| Formula | System | Theory | Remark | Result |
|---|---|---|---|---|
| bare (100) face of TiN | Mo(CO)6 adsorbed on a full inhibitor layer of 2,2,6,6-tetramethyl-3,5-heptanedione (enol) (bound by Hthd → C11H19O2* + ½ H2; 1.7 per nm²), less one molecule per cell,, in-plane cell area 1.78 nm² | transition-state theory on optB88-vdW//r²SCAN+rVV10 | not checked against measurements; its electronic state is in doubt; with estimated vibrations | kB T² d ln k_des/dT for molecular desorption at 250 °C 1.45 eV; decadic logarithm of the molecular desorption rate constant in s⁻¹ at 150 °C 1.6; decadic logarithm of the molecular desorption rate constant in s⁻¹ at 250 °C 4.9; decadic logarithm of the molecular desorption rate constant in s⁻¹ at 350 °C 7.1 |
| a-HfO2 with a surface OH coverage of 6.7 per nm² | H2O adsorbed on a full inhibitor layer of pivalic acid (bound by tBuCOOH + OH* → C5H9O2* + H2O; 3.3 per nm²), in-plane cell area 1.19 nm² | transition-state theory on HSE06-D3(BJ)//r²SCAN+rVV10 | r2SCAN+rVV10 missed its lab check on layers' densities and losses; includes a rearrangement of the surface; one patch of a glass that a learned potential made | kB T² d ln k_des/dT for molecular desorption at 250 °C 0.76 eV; decadic logarithm of the molecular desorption rate constant in s⁻¹ at 150 °C 7.7; decadic logarithm of the molecular desorption rate constant in s⁻¹ at 250 °C 9.4; decadic logarithm of the molecular desorption rate constant in s⁻¹ at 350 °C 10.6; decadic logarithm of the molecular desorption rate constant in s⁻¹ at 450 °C 11.4 |
| bare ruthenium(0001) | triisobutylaluminium adsorbed on a full inhibitor layer of aniline (bound by aniline → C6H6N* + ½ H2; 1.9 per nm²), in-plane cell area 1.57 nm² | transition-state theory on r²SCAN+rVV10 | not checked against measurements; with estimated vibrations | kB T² d ln k_des/dT for molecular desorption at 250 °C 2.10 eV; log10(ν_des / s⁻¹) for desorption of the intact molecule at 250 °C 19.5; decadic logarithm of the molecular desorption rate constant in s⁻¹ at 150 °C -5.6; decadic logarithm of the molecular desorption rate constant in s⁻¹ at 250 °C -0.8; decadic logarithm of the molecular desorption rate constant in s⁻¹ at 350 °C 2.5 |
| bare W(110) | MoF6 adsorbed on a full inhibitor layer of ethanol (bound by EtOH → C2H5O* + ½ H2; 6.7 per nm²), less one molecule per cell,, 1.48 nm² cell | transition-state theory on optB88-vdW//r²SCAN+rVV10 | not checked against measurements; each molecule is taken to wait as the bound ion; the adsorbed precursor is ionized, so this holds only at about one per cell; the reference layer relaxed to a lower form; with estimated vibrations | kB T² d ln k_des/dT for molecular desorption at 400 °C 1.66 eV; decadic logarithm of the molecular desorption rate constant in s⁻¹ at 250 °C -0.7; decadic logarithm of the molecular desorption rate constant in s⁻¹ at 400 °C 2.9; decadic logarithm of the molecular desorption rate constant in s⁻¹ at 550 °C 5.1 |
| α-cristobalite SiO2(101) surface with a single-silanol density of 4.9 nm⁻² | tetrakis(ethylmethylamido)hafnium adsorbed, in-plane cell area 1.63 nm² | transition-state theory on ωB97M-V//r²SCAN+rVV10 | not checked against measurements | kB T² d ln k_des/dT for molecular desorption at 250 °C 1.02 eV; decadic logarithm of the molecular desorption rate constant in s⁻¹ at 150 °C 7.9; decadic logarithm of the molecular desorption rate constant in s⁻¹ at 250 °C 10.3; decadic logarithm of the molecular desorption rate constant in s⁻¹ at 350 °C 11.8; decadic logarithm of the molecular desorption rate constant in s⁻¹ at 450 °C 12.9 |